WS3 in P4/ncc by rev-vdW-DF2 -> formation energy -0.45 eV/atom
AlGaTe3 in Cc, +1% biaxial strain in the (100) plane by HSE12s (remark: without LO-TO splitting) -> highest Γ-point phonon frequency 344 cm-1
TaVCN in No. 44 by r²SCAN -> formation energy -0.75 eV/atom
PbSe2 in No. 58 by PBEsol -> V/N 30.9 Å3/atom
Al4InNPAs3 in No. 8 by r2SCAN+SOC -> formation energy -0.62 eV/atom
NbTiB4 in No. 191 by PBEsol -> phonon-limited in-plane resistivity ρ_ab at 300 K 5.229 uOhm cm, phonon-induced electrical resistivity in the c direction at 300 K 5.475 uOhm cm, λ_e-ph 0.283, electronic mean free path at T = 300 K 17.53 nm
InAlO3 in No. 11 by LDA -> K_0 151 GPa
PH2F3 in No. 63, at 1 GPa by r2SCAN+D3(BJ) (remark: doubtful: it relaxed to a cell whose proportions differ from the given one's by over 8%) -> V/N 10.5 Å3/atom